Calculated properties

When the reaction Mo(C6H6)2* + O* → Mo(cyclo[CCHCHCHCHCH])(C6H6)* + OH* on Mo(110) precovered with 9.1 O per nm² (1.75 nm² cell) is calculated with RPBE//rev-vdW-DF2 (remark: the barrier may be far too high, as the path may not begin at the reactant's lowest pose), the activation energy relative to the separately adsorbed reactants is 1.78 eV.
We ran rev-vdW-DF2 on CH3N(C)CH2* + O* → CH3N(C)CH* + OH* on Ru(0001) (remark: this method missed its lab check) and found that its activation energy relative to the separately adsorbed reactants is 1.59 eV.